* As-site vacancy near the interface of Al2O3 atop As-terminated In0.5Ga0.5As(001), 3.8 Å into the In0.5Ga0.5As from interface 1, the upper As-terminated (001) face of In0.5Ga0.5As against Al2O3, at a site bonded to 2 Ga + 2 In: hybrid DFT (HSE06) (remark: one site in one model; one charge is only metastable; includes a wider rearrangement of the stack; not converged with the cell's size; this method missed its lab check; includes rebonding) vertical trap level above E_V of In0.5Ga0.5As, charge state -2 → -1 0.26 eV, lattice relaxation energy following the vertical -2 → -1 transition 0.52 eV, mass-weighted displacement ΔQ between charge states -1 and -2 14.9 amu^½ Å